## bare silicon (100) with p(2×2) dimer buckling, one impact of a neutral 50 eV Ar atom, incident along the normal, aimed at a point 0.1 Å from the middle of the widest gap between the top atoms, on a line that passes 2.00 Å from Si 1.4 Å below the top and 0.10 Å from Si 2.7 Å below the top, slab at 0 K
r2SCAN molecular dynamics results
remark: the slab is thin for this impact; one trajectory, not a mean
maximum argon penetration past the outermost surface atom (negative if short of it): 3.80 angstrom